Simulation summary

Calculations on the W$_{\mathrm{Hf}}$-Si$_{\mathrm{Hf}}$ complex in ordered Hf$_{0.5}$Zr$_{0.5}$O$_{2}$ (Pc) (polar orthorhombic phase, Hf and Zr in alternate (001) planes, charge +1, spin 1/2, about C1 symmetry, nucleus: Zr with 7 O at 2.05 to 2.26 Å, 3.38 Å from the atom with the most spin) with HSE yield a Voronoi spin population of the atom of 0.005 electrons, a PAW-sphere s spin population of the atom of 0.003 electrons and a d-orbital spin population in the atom's PAW sphere of 0.003 electrons.
With r2SCAN with a full core hole, we obtain for an O atom (neighbours Ga at 1.81 Å (which has 4 O), Ga at 1.86 Å (4 O), In at 2.12 Å (6 O); 2.06 Å from the defect) at an O vacancy (charge +2; the missing O was bonded to 1 In and 2 Ga; nearest metals Ga at 2.3 Å, Ga at 2.4 Å, In at 2.6 Å, Zn at 2.8 Å and Ga at 3.1 Å) in amorphous InGaZnO_x (In/Ga/Zn molar ratio 2/3/1) (1 eV broadening, energies calibrated against the measured ZnO peak) (remark: such values missed their lab check; a learned potential made the glass; includes a lasting rearrangement of the glass) a photon energy at which the O K-edge absorption cross section first reaches 0.25 Mb of 532.92 eV, a normalized first moment of the O K-edge XAS spectrum over 528–548 eV of 538.82 eV, an energy of the 1st of 3 peaks in the oxygen K-edge X-ray absorption spectrum of 534.5 eV, an O K-edge XAS peak position (peak 2 of 3) of 540.0 eV and an O K-edge XAS peak energy E$_{peak}$ (3rd of 3) of 544.2 eV.
With HSE, we obtain for P$_{\mathrm{i}}$ in alpha-dibismuth triselenide (remark: a lower state may be missing; a charge may not be stable; a further charge may be stable; this method missed its lab check) a most positive stable charge state of 5 e and a lowest stable charge state of -1 e.
With HSE, we obtain for Ga replacing Al near the interface of an amorphous Al$_{2}$O$_{3}$ layer on amorphous InGa$_{3}$Zn$_{2}$O$_{8}$ (within a-Al$_{2}$O$_{3}$, 0.3 Å beyond interface 2, first shell of 4 O) (remark: one site in one model; involves a charge at which the stack's own anions bond to each other; this method missed its lab check) a trap energy E$_{T}$ − E$_{V}$ for the +2/0 transition, with respect to the a-InGa$_{3}$Zn$_{2}$O$_{8}$ valence band of 1.10 eV, an E$_{C}$ − E$_{t}$ (+2/0, a-InGa$_{3}$Zn$_{2}$O$_{8}$) of 1.76 eV, a trap energy E$_{T}$ − E$_{V}$ for the +2/0 transition, with respect to the a-Al$_{2}$O$_{3}$ valence band of 0.73 eV and an E$_{C}$ − E$_{t}$ (+2/0, a-Al$_{2}$O$_{3}$) of 4.70 eV.
Calculations on interstitial H in amorphous In-W-O with an In/W atomic ratio of 14/1 (charge +1 (hydroxyl), O–In bond lengths 2.23, 2.23 and 2.42 Å, H to next O 2.77 Å) with r²SCAN (remark: a learned potential made the glass; this method's wavenumbers just missed their lab check) yield a harmonic O–H stretch wavenumber of 3719 cm^-1, a d(O–H) of 0.969 Å and a Bader net charge on hydrogen of 0.59 e.
With transition-state theory on rev-vdW-DF2//r2SCAN+rVV10, we obtain for the etch step (*Si)2(*SiI)SiI + H2O(g) → (*Si)2(*SiI)Si(OH) + HI(g) (H2O replacing I) on (100) silicon with a 2×1 dimer reconstruction and every dimer atom singly I-terminated (cell area 1.18 nm²) (remark: r2SCAN+rVV10 missed its lab check on barriers; a higher saddle may lie on the way; includes the strain of a crowded layer) a log10 of the rate of passage through the TS in s⁻¹ per free site from the gas-phase reactant at 1 Torr and 25 °C of -10.8, a log10 of the rate of passage through the TS in s⁻¹ per free site from the gas-phase reactant at 1 Torr and 250 °C of -5.6, a log10 of the rate of passage through the TS in s⁻¹ per free site from the gas-phase reactant at 1 Torr and 600 °C of -2.7, a log₁₀ of the surface reaction rate constant k (s⁻¹) from the adsorbed state at 25 °C of -5.0 and a log₁₀ of the surface reaction rate constant k (s⁻¹) from the adsorbed state at 250 °C of 1.0.
Calculations on Cl migration by the interstitial mechanism in TaB2 (P6/mmm) (at the highest saddle for diffusion in three dimensions, Cl next to 2 B, host B displaced off the lattice sites) with r²SCAN (remark: the real crystal is probably full of vacancies, unlike this ideal one) yield an energy ħω of the lower of the two Cl modes transverse to the diffusion path (frozen lattice) of 60 meV and an energy ħω of the higher of the two Cl modes transverse to the diffusion path (frozen lattice) of 77 meV.
Calculations on the reaction Mo((CH3)3CN)2(N(CH3)2)2* → Mo((CH3)3CN)2(CH3NCH2)(N(CH3)2)* + H* on Mo(110) precovered with 4.6 CO per nm² (1.75 nm² cell) with RPBE//rev-vdW-DF2 yield a forward barrier E$_{a}$,fwd, referenced to the adsorbed reactant of 0.47 eV and a transition-state energy relative to that on the clean surface, both referenced to the gas phase of 0.28 eV.